- amorphous In-Ga-Zn oxide (In:Ga:Zn = 1:3:6), O atom (bonded to 2 Ga and 2 Zn; 2.79 Å from the defect) at interstitial H (charge +1; as a hydroxyl; nearest metals Ga at 2.3 Å, Zn at 2.5 Å, In at 2.6 Å, In at 2.9 Å and Ga at 2.9 Å): HSE06 on r²SCAN geometries (remark: such values missed their lab check; a learned potential made the glass) C_Q(¹⁷O) 3.10 MHz
- amorphous InGaZnO4 with a low mass density of 5.53 g cm⁻³, O atom (bonded to 3 In and 1 Zn; 3.03 Å from the defect) at interstitial H (charge +1; as a hydroxyl; nearest metals Zn at 2.4 Å, Zn at 2.5 Å, Zn at 2.7 Å, In at 3.1 Å and Ga at 3.4 Å): HSE06 on r²SCAN geometries (remark: such values missed their lab check; a learned potential made the glass; includes a lasting rearrangement of the glass; the sign means little, as η is near 1) C_Q(¹⁷O) -2.44 MHz
- amorphous indium gallium zinc oxide with an atomic ratio of In:Ga:Zn = 1:3:2, O atom (bonded to 1 In, 1 Ga and 1 Zn at 1.84 to 2.22 Å), defect-free, melt-quenched sample 3: r2SCAN (remark: such values missed their lab check; a learned potential made the glass) C_Q(¹⁷O) 4.95 MHz, quadrupole asymmetry parameter η 0.52
- amorphous indium gallium zinc oxide with an atomic ratio of In:Ga:Zn = 2:1:3, O atom (bonded to 2 In, 1 Ga and 1 Zn; 3.06 Å from the defect) at an O vacancy (charge +2; the missing O was bonded to 1 In, 1 Ga and 2 Zn; nearest metals Zn at 2.1 Å, Zn at 2.2 Å, In at 2.4 Å, Ga at 2.5 Å and In at 3.0 Å): HSE06 on r²SCAN geometries (remark: such values missed their lab check; a learned potential made the glass) C_Q(¹⁷O) 3.39 MHz
- amorphous indium gallium zinc oxide with an atomic ratio of In:Ga:Zn = 4:2:3, O atom (bonded to 1 In, 2 Ga and 1 Zn; 3.42 Å from the defect) at an O vacancy (charge 0; the missing O was bonded to 2 In and 1 Ga; nearest metals Ga at 1.6 Å, In at 1.8 Å, In at 1.9 Å, In at 3.1 Å and Ga at 3.3 Å): LAK on r²SCAN geometries (remark: such values missed their lab check; a learned potential made the glass) C_Q(¹⁷O) 2.11 MHz
- amorphous In2O3, O atom (bonded to 3 In; 2.57 Å from the defect) at an O vacancy holding two H (charge 0; as two H on metals; the missing O was bonded to 4 In; nearest metals In at 2.0 Å, In at 2.2 Å, In at 2.3 Å, In at 2.6 Å and In at 3.7 Å): LAK on r²SCAN geometries (remark: such values missed their lab check; a learned potential made the glass) C_Q(¹⁷O) 4.04 MHz
- amorphous indium gallium zinc oxide with an atomic ratio of In:Ga:Zn = 2:1:1, O atom (bonded to 1 In, 1 Ga and 1 Zn at 1.84 to 2.27 Å), defect-free, melt-quenched sample 1: HSE06 on r²SCAN geometries (remark: such values missed their lab check; a learned potential made the glass) C_Q(¹⁷O) 3.96 MHz
- amorphous InGaO_x (In/Ga = 3/1), O atom (bonded to 2 In and 1 Ga; 2.78 Å from the defect) at interstitial H (charge +1; as a hydroxyl; nearest metals In at 2.5 Å, In at 2.7 Å, In at 2.7 Å, In at 2.9 Å and In at 3.0 Å): r2SCAN (remark: such values missed their lab check; a learned potential made the glass; includes a lasting rearrangement of the glass) C_Q(¹⁷O) 5.16 MHz, quadrupole asymmetry parameter η 0.62
- amorphous GaZnO_x (Ga/Zn = 5/1), O atom (bonded to 3 Ga at 1.81 to 2.02 Å), defect-free, melt-quenched sample 1: HSE06 on r²SCAN geometries (remark: such values missed their lab check; a learned potential made the glass) C_Q(¹⁷O) 5.70 MHz
- amorphous In-Ga oxide (In:Ga = 1:5), O atom (bonded to 3 Ga; 2.67 Å from the defect) at an O vacancy holding one H (charge +1; as H on metal; the missing O was bonded to 3 Ga; nearest metals Ga at 2.0 Å, Ga at 2.2 Å, Ga at 2.7 Å, Ga at 3.0 Å and Ga at 3.3 Å): LAK on r²SCAN geometries (remark: such values missed their lab check; a learned potential made the glass; includes a lasting rearrangement of the glass) C_Q(¹⁷O) 4.65 MHz
- amorphous indium gallium zinc oxide with an atomic ratio of In:Ga:Zn = 1:1:4, O atom (of a hydroxyl; neighbours In at 2.27 Å (which has 6 O), In at 2.32 Å (6 O), In at 2.44 Å (5 O); H at 1.004 Å; 1.0 Å from the defect) at interstitial H (charge -1; as a hydroxyl; nearest metals Ga at 2.5 Å, In at 2.5 Å, In at 2.6 Å, In at 2.7 Å and Zn at 2.8 Å): r2SCAN (remark: such values missed their lab check; a learned potential made the glass; it may ionize in a larger cell; metals trap two of the electrons, and in HSE06 such forms are almost never as stable as charge +1; includes a lasting rearrangement of the glass) C_Q(¹⁷O) -3.46 MHz, quadrupole asymmetry parameter η 0.52
- amorphous indium gallium zinc oxide with an atomic ratio of In:Ga:Zn = 1:1:2, O atom (bonded to 1 Ga and 3 Zn at 1.82 to 2.22 Å), defect-free, melt-quenched sample 4: r²SCAN with semicore states (remark: such values missed their lab check; a learned potential made the glass) C_Q(¹⁷O) -2.63 MHz
- amorphous InGaO_x (In/Ga = 1/1), O atom (bonded to 3 In and 1 Ga; 3.36 Å from the defect) at an O vacancy (charge +2; the missing O was bonded to 2 In and 1 Ga; nearest metals In at 2.2 Å, In at 2.2 Å, Ga at 2.3 Å, Ga at 3.5 Å and Ga at 3.5 Å): LAK on r²SCAN geometries (remark: such values missed their lab check; a learned potential made the glass) C_Q(¹⁷O) 2.84 MHz
- amorphous InZnO_x (In/Zn = 1/3), O atom (bonded to 2 In and 2 Zn; 2.88 Å from the defect) at an O vacancy holding one H (charge +1; as H on metal; the missing O was bonded to 2 In and 1 Zn; nearest metals Zn at 1.8 Å, In at 2.1 Å, Zn at 2.7 Å, In at 2.7 Å and Zn at 2.9 Å): HSE06 on r²SCAN geometries (remark: such values missed their lab check; a learned potential made the glass; includes a lasting rearrangement of the glass) C_Q(¹⁷O) -2.65 MHz
- amorphous Ga2O3, O atom (bonded to 3 Ga; 1.52 Å from the defect) at interstitial H (charge +1; as a hydroxyl; nearest metals Ga at 2.2 Å, Ga at 2.3 Å, Ga at 2.6 Å, Ga at 2.9 Å and Ga at 2.9 Å): LAK on r²SCAN geometries (remark: such values missed their lab check; a learned potential made the glass; includes a lasting rearrangement of the glass) C_Q(¹⁷O) 4.47 MHz